Q: What does r²SCAN give for La3Zn2Si4 [C2/m]?
A: The shear modulus G is 65.9 GPa, the tensile modulus is 158 GPa, the Poisson's ratio ν is 0.20, the ρ is 5.53 g cm⁻³, the bulk modulus (K) is 85.2 GPa and the universal anisotropy is 0.17.

Q: What does r²SCAN give for cobalt copper antimonide (Co3CuSb12) [R-3]?
A: The V_zz at the Co nucleus is -2.12 ×10²¹ V/m², the EFG asymmetry parameter η at the Co site is 0.68, the magnitude of the Co quadrupole coupling constant is 21.6 MHz, the highest NQR transition frequency for Co is 4.39 MHz, the V_zz at the Cu nucleus is -0.56 ×10²¹ V/m² and the EFG asymmetry parameter η at the Cu site is 0.00.

Q: What does r²SCAN give for iron cobalt silicide (Fe5Co6Si) [Immm]?
A: The number of 3d electrons per iron atom in filled states is 6.6, the mean energy of the filled iron 3d states measured from the Fermi level is -3.66 eV, the number of 3d electrons per cobalt atom in filled states is 7.8, the mean energy of the filled cobalt 3d states measured from the Fermi level is -2.96 eV, the number of 3p electrons per silicon atom in filled states is 3.4 and the mean energy of the filled silicon 3p states measured from the Fermi level is -4.91 eV.

Q: What does r²SCAN give for Y2CoZn3 [Cm]?
A: The formation enthalpy is -0.3 eV atom⁻¹.

Task: estimate the r²SCAN result for thallium copper selenide (TlCu3Se2) [C2/m].
Answer: electron effective mass 0.36 m_e

Task: estimate the r²SCAN result for Mg2UO2(PO4)2 [C2/m].
Answer: m_e* (DOS) 39 m_e, effective conduction band density of states (300 K) 6.2e+21 cm⁻³, energy separation to the next conduction band 0.26 eV, effective mass of a hole (m*_h) 3.9 m_e, DOS effective mass m*_DOS (holes) 8.1 m_e and effective density of states in the valence band at 300 K 5.8e+20 cm⁻³

Q: What does r²SCAN give for the Na-Sn compound NaSn2 [C2/m]?
A: The stiffness matrix element C44 is 13.2 GPa, the stiffness matrix element C55 is 19.3 GPa, the stiffness matrix element C66 is 11.4 GPa, the stiffness matrix element C15 is -0.6 GPa, the stiffness matrix element C25 is 0.3 GPa and the stiffness matrix element C35 is 0.4 GPa.

Q: What does r2SCAN+rVV10 give for francium rubidium gold phosphide (FrRbAu4P2) [I-4m2]?
A: The m_e* (DOS) is 0.47 m_e, the effective conduction band density of states (300 K) is 8e+18 cm⁻³, the energy separation to the next conduction band is 0.14 eV, the effective mass of a hole (m*_h) is 0.81 m_e, the DOS effective mass m*_DOS (holes) is 3.4 m_e and the effective density of states in the valence band at 300 K is 1.6e+20 cm⁻³.

Q: What does r2SCAN+U give for V(PO4)Cl [C2/c]?
A: The average Bader volume of V is 7.3 Å³, the average Bader volume of P is 2.8 Å³, the average Bader volume of O is 15.1 Å³ and the average Bader volume of Cl is 24.9 Å³.

Task: estimate the r2SCAN+rVV10 result for C12H15N7O2 [P21/m].
Answer: average Bader volume of C 7.6 Å³, average Bader volume of H 5.6 Å³, average Bader volume of O 17.1 Å³ and average Bader volume of N 14.0 Å³

Q: What does r²SCAN give for CaNi2GeAs [I4mm]?
A: The shear modulus G is 46.3 GPa, the tensile modulus is 120 GPa, the Poisson's ratio ν is 0.30, the ρ is 6.22 g cm⁻³, the bulk modulus (K) is 98.1 GPa and the universal anisotropy is 0.47.

Task: estimate the r²SCAN result for Y4Pd2In5 [P2/m].
Answer: Pd–Pd nearest-neighbor distance 2.81 Å, NN Pd–In separation 2.88 Å, NN Y–Pd separation 2.88 Å and In–In nearest-neighbor distance 2.99 Å